First-principles data

crystal  space group  case  method  remark  result
HfTiSe3S  C2  -  r²SCAN+rVV10  doubtful: the gap is so narrow that the bands may be inverted  m<sub>e</sub>* 0.54 m0
Ba5Mg  P4/mmm  -  PBEsol  -  calculated bandgap 0.00 eV
gold silicide Au<sub>4</sub>Si  #121  -4.5% strain applied along the [110] axis  PBEsol  -  softest optical mode frequency at q = 0 (negative if unstable) 26.68 cm⁻¹
beryllium copper aluminum telluride Be<sub>2</sub>CuAlTe<sub>4</sub>  #121  -  PBEsol  -  softest optical mode frequency at q = 0 (negative if unstable) 74.57 cm⁻¹; ⟨ε<sub>∞</sub>⟩ 8.662; zero-frequency electronic refractive index (directional average) 2.943; signed birefringence (n<sub>ε</sub> − n<sub>ω</sub>) 0.007